DFT results

According to r²SCAN, Pd2Ni2In2BiSb in No. 6 has a mean distance from the Pd site to its 8 nearest neighbours of 2.710 Å.
At the r²SCAN level, Co2CuPtPd2Si6 in No. 6 shows a mean distance from the Pd site to its 8 nearest neighbours of 2.597 Å.